{"formula": "gaseous SnMe3(SiCl3)", "case": "name: trimethyl(trichlorosilyl)tin", "xc": "G0W0@ωB97X-D3(BJ)//ωB97X-D3(BJ)", "remark": "not checked against measurements", "IE of occupied level 14, numbered from the top with degenerate levels merged [eV]": 25.1, "IE of occupied level 15, numbered from the top with degenerate levels merged [eV]": 26.1}
{"formula": "gaseous GaCl2(dmae)", "case": "name: dichloro(2-dimethylaminoethoxo)gallium", "xc": "G0W0@ωB97X-D3(BJ)//ωB97X-D3(BJ)", "remark": "not checked against measurements", "IE of occupied level 14, numbered from the top with degenerate levels merged [eV]": 17.7, "IE of occupied level 15, numbered from the top with degenerate levels merged [eV]": 18.0, "IE of occupied level 16, numbered from the top with degenerate levels merged [eV]": 20.2, "IE of occupied level 17, numbered from the top with degenerate levels merged [eV]": 22.0, "IE of occupied level 18, numbered from the top with degenerate levels merged [eV]": 24.1, "IE of occupied level 19, numbered from the top with degenerate levels merged [eV]": 24.2}
{"formula": "gaseous SnCl4(PMe3)", "case": "name: tetrachloro(trimethylphosphine)tin", "xc": "G0W0@ωB97X-D3(BJ)//ωB97X-D3(BJ)", "remark": "not checked against measurements", "IE of occupied level 14, numbered from the top with degenerate levels merged [eV]": 23.7, "IE of occupied level 15, numbered from the top with degenerate levels merged [eV]": 24.2, "IE of occupied level 16, numbered from the top with degenerate levels merged [eV]": 25.0, "IE of occupied level 17, numbered from the top with degenerate levels merged [eV]": 25.6}
{"formula": "gaseous Si(OMe)3(OEt)", "case": "name: ethoxytrimethoxysilane", "xc": "G0W0@ωB97X-D3(BJ)//ωB97X-D3(BJ)", "remark": "not checked against measurements", "IE of occupied level 14, numbered from the top with degenerate levels merged [eV]": 20.7, "IE of occupied level 15, numbered from the top with degenerate levels merged [eV]": 22.5, "IE of occupied level 16, numbered from the top with degenerate levels merged [eV]": 24.2, "IE of occupied level 17, numbered from the top with degenerate levels merged [eV]": 30.9, "IE of occupied level 18, numbered from the top with degenerate levels merged [eV]": 32.0}